Simulation summary

Formula, Symmetry, Case, Functional, Remark, Nearest-neighbor Co–C distance (3 C atoms) [angstrom], Radial force constant k_r between Co and each of its 3 nearest C neighbours [eV/Å²], Separation between cobalt and its 4th closest neighboring carbon atom [angstrom], Bond-stretching force constant k between Co and its 4th closest C atom [eV/Å²]
4H-SiC, P63mc, "Co on Si's site, 4H polytype, hexagonal (h) Si site, charge -2, 3 unpaired electrons", HSE, "from a small supercell, whose images affect the defect strongly", 2.00, 7.9, 2.02, 7.5